{"formula": "CuFeO(AsO4)", "sg": "C2/c, monoclinic", "xc": "HSE06", "maximum local moment m_max [μ_B]": 4.05, "Js [T]": 0.00, "magnetic energy difference ΔE = E_other − EFM (lowest-energy other order) [meV per magnetic atom]": -40}
{"formula": "NaLi5Ba3Fe3Al3As8P", "sg": "Pmmn, orthorhombic", "xc": "PBEsol", "mass density [g/cc]": 4.81, "energy above the convex hull of competing phases [meV/atom]": 69, "N(EF) [per eV per atom]": 0.28}
{"formula": "Tl2HgSnTe4 (100) surface", "sg": "I-42m, tetragonal", "xc": "r2SCAN+rVV10", "valence band maximum below the vacuum level [eV]": 5.37}
{"formula": "AgRuO(PO4)", "sg": "C2/c, monoclinic", "xc": "HSE06+D3", "computed lowest direct bandgap [eV]": 1.95, "mass density [g/cc]": 5.84}
{"formula": "LiSc2O3", "sg": "Cmcm, orthorhombic", "xc": "r2SCAN", "V/N [Å^3/atom]": 10.2}
{"formula": "K2NaSbCl6 (11-3) surface", "sg": "P21/c, monoclinic", "xc": "r2SCAN", "surface energy per unit area [J m-2]": 0.22}
{"formula": "Lu2Co15Ru2", "sg": "R-3m, rhombohedral", "case": "double counting: fixed, kelvin: 600", "xc": "PBEsol+DMFT at 600 K with a fixed double counting, paramagnetic", "DMFT gap in the paramagnetic phase [eV]": 0.0, "DMFT mass enhancement": 2.00, "DMFT-calculated electronic heat capacity coefficient per f.u. [mJ/(mol K²)]": 231.5, "maximum persistent local magnetic moment along one axis in the paramagnetic state (DMFT) [μ_B]": 0.70, "largest unscreened (instantaneous) local moment along one axis within DMFT [μ_B]": 1.60}
{"formula": "K12Ga5Ge7H41 (210) surface", "sg": "Pm, monoclinic", "xc": "r2SCAN", "surface energy per unit area [J m-2]": 0.15}
{"formula": "PrZn3MnN4", "sg": "P21/m", "xc": "r2SCAN", "V/N [Å^3/atom]": 12.8}
{"formula": "InTi3N5", "sg": "P2/m, monoclinic", "xc": "r2SCAN", "net spin moment [μ_B/atom]": 0.00}
{"formula": "alpha-lithium nitride", "xc": "r2SCAN", "mass density [g/cc]": 1.33, "energy above the convex hull of competing phases [meV/atom]": -252, "E_coh per atom [eV/atom]": 2.83, "experiment": "density 1.27 g/cm³ (hexagonal, 298 K)"}
{"formula": "ZrV2O5", "sg": "Cmc21, orthorhombic", "xc": "r2SCAN+U", "maximum local moment m_max [μ_B]": 1.52, "Js [T]": 0.00, "magnetic energy difference ΔE = E_other − EFM (lowest-energy other order) [meV per magnetic atom]": -4}